First-principles data

AM05 gives monoclinic VNb2N3 (space group Cm, no. 8) (at the lattice parameters of TaNb2N3) a density of states within about 0.2 eV of the Fermi level of 0.168 states/eV per atom.

DFT (PBEsol) gives monoclinic K3NaN4Cl2 (space group Cm, no. 8) a density of states within about 0.2 eV of the Fermi level of 0.528 states/eV per atom.

optB86b-vdW gives orthorhombic SrSbAs (space group Cmcm, no. 63) (remark: doubtful) a density of states within about 0.2 eV of the Fermi level of 0.290 states/eV per atom.

r2SCAN+rVV10 predicts that rhombohedral V3Fe5 (space group R32, no. 155) (at the lattice parameters of Mn3Fe5) (remark: doubtful) has a density of states within about 0.2 eV of the Fermi level of 0.567 states/eV per atom, a spin polarisation near the Fermi level of -12.90 % and a largest spin moment on one atom of 2.586 μB.

HISS predicts that cubic TaRhCoCu (space group F-43m, no. 216) has a density of states within about 0.2 eV of the Fermi level of 0.116 states/eV per atom.

mBEEF gives tetragonal Ca2Sn2AsP (space group P4mm, no. 99) a density of states within about 0.2 eV of the Fermi level of 0.227 states/eV per atom.

DFT-LDA predicts that tetragonal Ti3Mn2Fe (space group P4/mmm, no. 123) ((001) plane strained biaxially by +1.5%) has a density of states within about 0.2 eV of the Fermi level of 0.943 states/eV per atom and a largest spin moment on one atom of 0.000 μB.

HSEsol gives BaCaZn2Ge2 (space group P-3m1) a density of states within about 0.2 eV of the Fermi level of 0.114 states/eV per atom.

DFT (r2SCAN) gives SrHg3Ga (space group I4mm) (-1.5% uniaxial strain along [100]) a density of states within about 0.2 eV of the Fermi level of 0.408 states/eV per atom, an energy relative to the unstrained cell of 0.689 meV/atom and a uniaxial stress, positive in tension of -0.600 GPa.

vdW-DF2 predicts that Cr3MnGa2 (space group P4mm) has a density of states within about 0.2 eV of the Fermi level of 0.834 states/eV per atom, a shear modulus (Hill average) of 83.99 GPa, a Young's modulus (Hill average) of 215.2 GPa, an elastic constant C11 of 278.1 GPa, an elastic constant C12 of 106.9 GPa and an elastic constant C13 of 122.7 GPa.

DFT (PBEsol) gives Zr2InN (space group P63/mmc) (+0.75% biaxial strain in the (0001) plane) a density of states within about 0.2 eV of the Fermi level of 0.422 states/eV per atom, an energy relative to the unstrained cell of 1.388 meV/atom and a mean in-plane stress, positive in tension of 1.694 GPa.

PBEsol+SOC gives trigonal SrFeIrSe6 (space group P312, no. 149) a density of states within about 0.2 eV of the Fermi level of 0.514 states/eV per atom, a largest spin moment on one atom of 1.127 μB and a largest orbital moment on one atom, in size of 0.054 μB.

OFR2 predicts that trigonal Ta2HfSiC4 (space group P3m1, no. 156) has a density of states within about 0.2 eV of the Fermi level of 0.346 states/eV per atom.

hybrid DFT (HSE06) predicts that orthorhombic Si3C (space group Imm2, no. 44) ((001)-plane biaxial strain: -4.5%, cell clamped out of plane) has a density of states within about 0.2 eV of the Fermi level of 0.127 states/eV per atom, an energy relative to the unstrained cell of 57.51 meV/atom and a mean in-plane stress, positive in tension of -13.81 GPa.

HSE12s gives tetragonal SrHg2Mg2 (space group I4/mmm, no. 139) a density of states within about 0.2 eV of the Fermi level of 0.497 states/eV per atom.

hybrid DFT (HSE06) gives hexagonal BaPd2Cu3 (space group P6/mmm, no. 191) a density of states within about 0.2 eV of the Fermi level of 0.254 states/eV per atom.